Hf2Ir (space group I4/mcm) by r²SCAN+SOC → N(E) within ~0.2 eV of E_F 0.836 states/eV per atom
AsBaHHg (space group P4/nmm) by rev-vdW-DF2 → N(E) within ~0.2 eV of E_F 0.141 states/eV per atom